DFT results

[r2SCAN] Hf3AuGa3 (C2/m): Bader partial charge averaged over Hf sites = 1.45 e, Bader partial charge averaged over Au sites = -1.52 e, Bader partial charge averaged over Ga sites = -0.94 e
[r2SCAN] Nb2Ru3Pt3 (Pmmm, orthorhombic): N_4d(EF) of Nb in states/(eV·Nb atom) = 0.25, N_4d(EF) of Ru in states/(eV·Ru atom) = 0.61, N_5d(EF) of Pt in states/(eV·Pt atom) = 0.26
[r2SCAN+U shifted to the HSE06 gap] MnCmGe2O7 (Cmme, orthorhombic): long-wavelength refractive index = 1.97, high-frequency dielectric constant = 3.89, index of refraction at 589 nm = 2.02, Δn(λ → ∞) = 0.101, birefringence at a wavelength of 589 nm = 0.109, Abbe coefficient = 28
[r2SCAN shifted to the HSE06 gap] Ca6ZrS8 (Fm-3m): photon energy hν at the 10 per micron onset of direct absorption = 3.69 eV, α_direct at λ = 589 nm = 0.00 per μm, maximum theoretical PV efficiency for a 0.5-micrometer-thick absorber (direct absorption only) = 3.0 %
[r2SCAN] CaRh3GaSn (P-6m2, hexagonal): Vzz at the Ga nucleus = -9.65 ×10²¹ V/m², asymmetry parameter of the electric field gradient at Ga = 0.00, size of the Ga NMR quadrupolar coupling CQ = 39.9 MHz, highest Ga NQR frequency = 19.9 MHz, Vzz at the Sn nucleus = -14.7 ×10²¹ V/m², asymmetry parameter of the electric field gradient at Sn = 0.00
[r2SCAN] FeRuIr4 (Pmmm): enthalpy of formation = -0.04 eV per atom
[r2SCAN] KNi2S3 (R-3m, rhombohedral): E_above_hull = 13 meV atom⁻¹, atomisation energy per atom = 3.92 eV per atom, calculated density = 3.45 g/cm³
[r2SCAN] In2Ga6Al (Cmmm, orthorhombic): average QTAIM atomic volume of In = 22.9 Å³, average QTAIM atomic volume of Ga = 21.3 Å³, average QTAIM atomic volume of Al = 10.9 Å³